First-principles data

V₄Mo₃W (Fmmm)
functional: DFT-PBEsol
density of states within about 0.2 eV of the Fermi energy: 0.886 states/eV per atom

Zn₂LaInSi (I4mm)
functional: DFT-r2SCAN
density of states within about 0.2 eV of the Fermi energy: 0.309 states/eV per atom
direction-averaged ωp: 3.621 eV
Drude plasma frequency for light polarized in the basal plane: 4.053 eV
unscreened plasma frequency along c: 2.548 eV
directionally averaged resistivity–mean free path product: 26.33 10⁻¹⁶ Ω m²
resistivity–mean free path product in the basal plane: 21.70 10⁻¹⁶ Ω m²

Rh₂FeAl (P4/mmm)
functional: DFT-HSE06
density of states within about 0.2 eV of the Fermi energy: 0.198 states/eV per atom
spin polarisation near the Fermi level: -27.33 %
Hill shear modulus: 101.3 GPa
Hill-averaged Young's modulus: 262.4 GPa
C11: 381.6 GPa
C12: 122.1 GPa

SrCa2Au3 (P4/mmm), on the lattice of SrCa2Zn3
functional: MS-B86bl
density of states within about 0.2 eV of the Fermi energy: 0.745 states/eV per atom

gamma′-TiCo₃, (001) in-plane biaxial strain of +1.5%
functional: LDA (VWN)
density of states within about 0.2 eV of the Fermi energy: 1.526 states/eV per atom
average electron speed at the Fermi level: 2.232 10⁵ m/s
maximum spin magnetic moment on a single atom: 0.000 μ_B

Cu₂MoBr₆ (R3̄)
functional: DFT-r2SCAN
remark: doubtful: the run may have ended in a false, metastable or unconverged electronic or spin state
density of states within about 0.2 eV of the Fermi energy: 1.144 states/eV per atom
spin polarisation near the Fermi level: -43.34 %
maximum spin magnetic moment on a single atom: 2.328 μ_B

Y2BiO2 (I4/mmm), +1.5% uniaxial strain along [100]
functional: mBEEF
density of states within about 0.2 eV of the Fermi energy: 0.116 states/eV per atom
axial stress under uniaxial loading (tensile positive): 1.063 GPa

ScW (P4/nmm)
functional: DFT-PBEsol
density of states within about 0.2 eV of the Fermi energy: 0.822 states/eV per atom
average electron speed at the Fermi level: 3.224 10⁵ m/s
direction-averaged ωp: 3.685 eV
Drude plasma frequency for light polarized in the basal plane: 4.117 eV
unscreened plasma frequency along c: 2.615 eV
directionally averaged resistivity–mean free path product: 15.12 10⁻¹⁶ Ω m²

ZrPt₂S₂Te₄ (P3m1)
functional: optPBE-vdW
density of states within about 0.2 eV of the Fermi energy: 0.448 states/eV per atom

Hf₂MoFe (Fm3̄m)
functional: PBEsol+SOC
density of states within about 0.2 eV of the Fermi energy: 1.226 states/eV per atom

TiRh₂ (Cmmm), (001) in-plane biaxial strain of -0.5%
functional: DFT-r2SCAN
density of states within about 0.2 eV of the Fermi energy: 0.649 states/eV per atom
E(ε) − E(0): 0.737 meV/atom
mean biaxial stress (tension positive): -1.747 GPa

LiTiZnGa (Pmmm), lattice fixed to that of MgTiZnGa
functional: DFT-HSE06
density of states within about 0.2 eV of the Fermi energy: 0.366 states/eV per atom
average electron speed at the Fermi level: 5.480 10⁵ m/s

Ag7Sn (Fm-3m), +1.5% biaxial strain in the (111) plane
functional: HSE12s
density of states within about 0.2 eV of the Fermi energy: 0.272 states/eV per atom
E(ε) − E(0): 3.321 meV/atom
mean biaxial stress (tension positive): 1.852 GPa

Mg3RhGa2 (Immm)
functional: r2SCAN+rVV10
density of states within about 0.2 eV of the Fermi energy: 0.433 states/eV per atom

Pt2AgZn (Pmm2)
functional: HSE12
density of states within about 0.2 eV of the Fermi energy: 0.253 states/eV per atom
average electron speed at the Fermi level: 10.27 10⁵ m/s

BaCu₂AlS₄ (I4̄2m)
functional: MS-PBEl
density of states within about 0.2 eV of the Fermi energy: 0.477 states/eV per atom

Y₃Ru₂Au (P4/mmm)
functional: DFT-r2SCAN
remark: doubtful
density of states within about 0.2 eV of the Fermi energy: 0.508 states/eV per atom

YPd₃P (I4mm)
functional: HSEsol+SOC
density of states within about 0.2 eV of the Fermi energy: 0.449 states/eV per atom

LaIr2Al2 (I4/mmm)
functional: DFT-HSE06
density of states within about 0.2 eV of the Fermi energy: 0.434 states/eV per atom

Mg2ZrPd (P4/mmm)
functional: DFT-HSE06
density of states within about 0.2 eV of the Fermi energy: 0.714 states/eV per atom

Ca2Au3Si (Pmm2)
functional: DFT-HSE06
density of states within about 0.2 eV of the Fermi energy: 0.286 states/eV per atom

YTaAs (I4/mmm)
functional: HSEsol
remark: doubtful: the k-mesh, or the interpolation on it, may be too coarse
density of states within about 0.2 eV of the Fermi energy: 0.491 states/eV per atom

Ti₂Pt₃ (C2/m)
functional: AM05
density of states within about 0.2 eV of the Fermi energy: 0.849 states/eV per atom

ZrTiAg (I4mm)
functional: DFT-PBEsol
density of states within about 0.2 eV of the Fermi energy: 0.738 states/eV per atom
average electron speed at the Fermi level: 3.185 10⁵ m/s

CuSbSn (P4/nmm)
functional: BEEF-vdW
remark: doubtful
density of states within about 0.2 eV of the Fermi energy: 0.332 states/eV per atom

TiZnB (P3̄m1)
functional: DFT-PBEsol
density of states within about 0.2 eV of the Fermi energy: 0.335 states/eV per atom
Hill shear modulus: 66.06 GPa
Hill-averaged Young's modulus: 170.4 GPa
C11: 319.5 GPa
C12: 53.83 GPa
C13: 69.51 GPa

TiRh₇ (Fm3̄m), (001) in-plane biaxial strain of +3%
functional: WC
density of states within about 0.2 eV of the Fermi energy: 0.973 states/eV per atom

MnIrCoGe (F4̄3m), at a pressure of 9 GPa
functional: SCAN
density of states within about 0.2 eV of the Fermi energy: 0.238 states/eV per atom
average electron speed at the Fermi level: 6.097 10⁵ m/s
spin polarisation near the Fermi level: 95.59 %
maximum spin magnetic moment on a single atom: 3.430 μ_B

FeCd₂Ag (P4/mmm)
functional: DFT-PBEsol
density of states within about 0.2 eV of the Fermi energy: 0.593 states/eV per atom
average electron speed at the Fermi level: 4.968 10⁵ m/s
spin polarisation near the Fermi level: -43.44 %
Hill shear modulus: 31.09 GPa
Hill-averaged Young's modulus: 84.93 GPa
C11: 172.2 GPa

WB₂ (Pmmn)
functional: DFT-HSE06
density of states within about 0.2 eV of the Fermi energy: 0.121 states/eV per atom

Ni5GeAl (P4/mmm)
functional: DFT-PBEsol
density of states within about 0.2 eV of the Fermi energy: 0.951 states/eV per atom
Hill shear modulus: 57.48 GPa
Hill-averaged Young's modulus: 154.7 GPa
C11: 226.9 GPa
C12: 131.3 GPa
C13: 155.5 GPa

BaAuGe₃ (I4mm)
functional: DFT-HSE06
density of states within about 0.2 eV of the Fermi energy: 0.188 states/eV per atom